{"formula": "YInSn", "sg": "#63", "xc": "DFT (r2SCAN)", "maximum ρλ over the transport axes [×10⁻¹⁶ Ω m²]": 22.8}
{"formula": "CeNiP", "sg": "P63/mmc", "xc": "DFT (r2SCAN)", "magnetization M [μ_B/atom]": 0.3}
{"formula": "Ca2PdIn", "sg": "#160", "xc": "r2SCAN+rVV10", "ħω_p (intraband, unscreened) [eV]": 3.51, "lowest principal unscreened plasma frequency [eV]": 1.89, "energy of the lowest plasmon mode [eV]": 10.73, "localised surface plasmon Q factor (−ε_1/ε_2) for 633 nm light": 0.55, "α_s (opaque sample) [%]": 43, "visible light transmittance of a 10 nm film [%]": 49}
{"formula": "Hf4NiZn", "sg": "#124", "xc": "DFT (r2SCAN)", "EFG V_zz (Hf) [×10²¹ V/m²]": -12.3, "Hf quadrupolar asymmetry parameter η_Q": 0.65, "Hf quadrupolar coupling constant C_Q (absolute value) [MHz]": 1001, "frequency of the uppermost Hf NQR line [MHz]": 205, "EFG V_zz (Ni) [×10²¹ V/m²]": 0.90, "Ni quadrupolar asymmetry parameter η_Q": 0.00}
{"formula": "RbRu(SO4)2", "sg": "#12", "xc": "DFT (r2SCAN)", "⟨q_Bader⟩(Rb) [e]": 0.92, "⟨q_Bader⟩(Ru) [e]": 1.73, "⟨q_Bader⟩(S) [e]": 4.06, "⟨q_Bader⟩(O) [e]": -1.35}
{"formula": "Sc3Zr3MnAs2", "sg": "P-62m", "xc": "DFT (r2SCAN)", "reflectance at a wavelength of 450 nm [%]": 45, "reflectance at a wavelength of 550 nm [%]": 50, "reflectance at a wavelength of 633 nm [%]": 51, "reflectance at a wavelength of 650 nm [%]": 52}
{"formula": "La2Ag2In", "sg": "#65", "xc": "DFT (r2SCAN)", "plasma frequency ω_p [eV]": 3.50, "square root of the mean-square Fermi velocity [×10⁵ m/s]": 4.10, "resistivity–mean free path product (ρλ) [×10⁻¹⁶ Ω m²]": 18.4, "smallest principal plasma frequency [eV]": 3.04, "maximum plasma frequency [eV]": 4.07, "product of bulk resistivity and mean free path (ρ_0λ) along the optimal axis [×10⁻¹⁶ Ω m²]": 13.8}
{"formula": "La2TiS5", "sg": "#62", "xc": "DFT (r2SCAN)", "distance between the nearest titanium and sulfur atoms [angstrom]": 2.43, "distance between the nearest lanthanum and sulfur atoms [angstrom]": 2.87}
{"formula": "LaGa5", "sg": "#139", "xc": "DFT (r2SCAN)", "spectral extent of optical hyperbolicity [eV]": 0.00, "average interband dielectric loss factor ε″ over the 800–2500 nm band": 51}
{"formula": "C12H8CdN8", "sg": "C2/c", "xc": "r2SCAN+rVV10", "electron effective mass along the c axis [m_0]": 7.3, "electron effective mass along b [m_0]": 16}
{"formula": "antimony orthophosphate", "sg": "#62", "xc": "r2SCAN+rVV10", "density of states effective mass for electrons [m_0]": 3.0, "N_C (300 K) [cm^-3]": 1.3e+20, "CB1–CB2 separation [eV]": 0.00, "effective mass of holes [m_0]": 0.86, "m*_DOS,h [m_0]": 2.1, "N_V (300 K) [cm^-3]": 7.6e+19}
{"formula": "YPtCuSi2", "sg": "P4/nmm", "xc": "DFT (r2SCAN)", "Y 4d orbital occupancy per atom": 2.2, "DOS-weighted average of E − E_F over occupied Y 4d states [eV]": -2.87, "Pt 5d orbital occupancy per atom": 8.9, "DOS-weighted average of E − E_F over occupied Pt 5d states [eV]": -4.89, "Cu 3d orbital occupancy per atom": 9.7, "DOS-weighted average of E − E_F over occupied Cu 3d states [eV]": -3.72}
{"formula": "Hf5Mn4Pd", "sg": "P4/mmm", "xc": "DFT (r2SCAN)", "⟨q_Bader⟩(Hf) [e]": 1.10, "⟨q_Bader⟩(Mn) [e]": -1.02, "⟨q_Bader⟩(Pd) [e]": -1.41}
{"formula": "Sr5Sb4", "sg": "#64", "xc": "r2SCAN+rVV10", "44 component of the elastic stiffness tensor in Voigt notation [GPa]": 17.0, "55 component of the elastic stiffness tensor in Voigt notation [GPa]": 26.1, "66 component of the elastic stiffness tensor in Voigt notation [GPa]": 10.5}
{"formula": "TaAl2", "sg": "#63", "xc": "DFT (r2SCAN)", "maximum ρλ over the transport axes [×10⁻¹⁶ Ω m²]": 25.4}
{"formula": "K2TlPuCl6", "sg": "#14", "xc": "r2SCAN+U", "average Bader volume of K [Å³]": 22.5, "average Bader volume of Tl [Å³]": 32.9, "average Bader volume of Pu [Å³]": 20.4, "average Bader volume of Cl [Å³]": 36.7}
{"formula": "KCaDyCl6", "sg": "#163", "xc": "r2SCAN+rVV10", "distance between the nearest dysprosium and chlorine atoms [angstrom]": 2.64, "distance between the nearest calcium and chlorine atoms [angstrom]": 2.73, "distance between the nearest potassium and chlorine atoms [angstrom]": 3.10}
{"formula": "C7H11ClCuN2O", "sg": "P-1", "xc": "hybrid DFT (HSE06)", "calculated electronic band gap [eV]": 3.9}
{"formula": "ScSbO3", "sg": "#160", "xc": "r2SCAN shifted to the HSE06 gap", "direct absorption edge (α = 1 μm⁻¹) [eV]": 4.75, "calculated offset of the absorption onset above the band gap [eV]": 0.07, "direct absorption edge (α = 10 μm⁻¹) [eV]": 4.87, "direct optical absorption coefficient α at λ = 589 nm [per μm]": 0.00, "photovoltaic efficiency limit of a 0.5 μm film from direct optical transitions [%]": 0.0}
{"formula": "Sc2Cu3Ga", "sg": "#166", "xc": "DFT (r2SCAN)", "Cu quadrupolar coupling constant C_Q (absolute value) [MHz]": 7.76, "frequency of the uppermost Cu NQR line [MHz]": 4.15, "EFG V_zz (Ga) [×10²¹ V/m²]": 2.31, "Ga quadrupolar asymmetry parameter η_Q": 0.00, "Ga quadrupolar coupling constant C_Q (absolute value) [MHz]": 9.55, "frequency of the uppermost Ga NQR line [MHz]": 4.78}
{"formula": "K2Na2P2S6", "sg": "C2/m", "xc": "r2SCAN+rVV10", "electron effective mass along b [m_0]": 0.77, "electron eff. mass (4° off the (100) normal) [m_0]": 0.81, "electron effective mass at 4° from the c axis [m_0]": 2.9}
{"formula": "GaGeS3", "sg": "#12", "xc": "r2SCAN+rVV10", "formation enthalpy [eV atom⁻¹]": -0.5}
{"formula": "Sr3Ca4Sn4", "sg": "#71", "xc": "DFT (r2SCAN)", "Pugh's ratio B/G": 1.67, "longitudinal wave velocity [km s⁻¹]": 3.84, "transverse speed of sound [km s⁻¹]": 2.21, "average sound velocity [km s⁻¹]": 2.46, "Debye temperature T_D [K]": 224, "minimum lattice thermal conductivity [W/mK]": 0.43}
{"formula": "KLaVS4", "sg": "#2", "xc": "r2SCAN+rVV10", "density of states effective mass for electrons [m_0]": 3.4, "N_C (300 K) [cm^-3]": 1.6e+20, "energy separation to the next conduction band of the same spin [eV]": 0.03, "separation between the spin-up and spin-down conduction band minima [eV]": 0.61, "effective mass of holes [m_0]": 4.5, "m*_DOS,h [m_0]": 3.7}